Calculated properties

According to DD-PBE0 on HSE06 geometries, a titanium–vacancy defect pair (TiMg–VMg) in rock-salt MgO (charge +2, spin 1, about C2v symmetry, nucleus: Mg with 6 O at 2.06 to 2.13 Å, 2.13 Å from the atom with the most spin) (remark: HSE06, which gave the structure, may spread the hole too far; the isotropic part lacks core polarization) has an isotropic ²⁵Mg hyperfine coupling a of 1.80 MHz and an axial ²⁵Mg hyperfine coupling b (A∥ = a + 2b) of 0.11 MHz.

According to DD-PBE0 on HSE06 geometries, an arsenic–magnesium defect pair (AsSi–MgSi) in 4H-CSi (4H polytype, charge 0, spin 1/2, on the quasi-cubic site of Si and the quasi-cubic site of Si, about C1 symmetry, nucleus: Mg with 4 C at 2.06 to 2.17 Å, part of the defect, 2.17 Å from the atom with the most spin) (remark: the isotropic part lacks core polarization) has an isotropic ²⁵Mg hyperfine coupling a of 4.26 MHz and an axial ²⁵Mg hyperfine coupling b (A∥ = a + 2b) of -3.27 MHz.

At the HSE06 hybrid DFT level, Mg on Al's site next to Zn on Al's site in wurtzite AlN [P63mc] (charge -1, spin 1/2, about Cs symmetry, nucleus: Mg with 4 N at 2.00 to 2.07 Å, part of the defect, 2.05 Å from the atom with the most spin) (remark: the isotropic part lacks core polarization) shows an isotropic ²⁵Mg hyperfine coupling a of 3.75 MHz and an axial ²⁵Mg hyperfine coupling b (A∥ = a + 2b) of -0.95 MHz.

According to HSE06 hybrid DFT, a lithium–magnesium defect pair (LiGa–MgGa) in wurtzite GaN (charge -1, spin 1, about Cs symmetry, nucleus: Mg with 4 N at 2.02 to 2.05 Å, part of the defect, 2.04 Å from the atom with the most spin) (remark: the isotropic part lacks core polarization) has an isotropic ²⁵Mg hyperfine coupling a of 1.64 MHz and an axial ²⁵Mg hyperfine coupling b (A∥ = a + 2b) of -0.38 MHz.

At the HSE06 hybrid DFT level, a magnesium–hydrogen defect pair (Mg_Zr–H_i) in monoclinic O2Zr (charge 0, spin 1/2, about C1 symmetry, nucleus: Mg with 6 O at 2.05 to 2.35 Å and 1 H at 2.12 Å, part of the defect, 2.56 Å from the atom with the most spin) (remark: this charge is never the stable one; the isotropic part lacks core polarization) shows an isotropic ²⁵Mg hyperfine coupling a of 1.97 MHz and an axial ²⁵Mg hyperfine coupling b (A∥ = a + 2b) of -0.25 MHz.

At the HSE06 hybrid DFT level, Mg on B's site next to Si on B's site in BN [F-43m] (charge +1, spin 1/2, about Cs symmetry, nucleus: Mg with 4 N at 1.82 to 1.85 Å, part of the defect, 1.84 Å from the atom with the most spin) (remark: the isotropic part lacks core polarization) shows an isotropic ²⁵Mg hyperfine coupling a of 4.24 MHz and an axial ²⁵Mg hyperfine coupling b (A∥ = a + 2b) of -4.10 MHz.

At the HSE06 hybrid DFT level, a magnesium–magnesium defect pair (MgAl–MgAl) in theta-Al2O3 [C2/m, No. 12] (charge +1, spin 3/2, on the Al site with 4 O at a mean 1.77 Å and the Al site with 6 O at a mean 1.93 Å, about C1 symmetry, nucleus: Mg with 6 O at 1.96 to 2.12 Å, part of the defect, 2.06 Å from the atom with the most spin) (remark: the isotropic part lacks core polarization) shows an isotropic ²⁵Mg hyperfine coupling a of 0.74 MHz and an axial ²⁵Mg hyperfine coupling b (A∥ = a + 2b) of -0.11 MHz.

At the DD-PBE0 on HSE06 geometries level, a magnesium–magnesium defect pair (MgSi–MgSi) in alpha-quartz O2Si (charge -1, spin 1/2, about C1 symmetry, nucleus: Mg with 4 O at 1.84 to 2.20 Å, part of the defect, 4.64 Å from the atom with the most spin) (remark: the isotropic part lacks core polarization) shows an isotropic ²⁵Mg hyperfine coupling a of 0.00 MHz and an axial ²⁵Mg hyperfine coupling b (A∥ = a + 2b) of -0.04 MHz.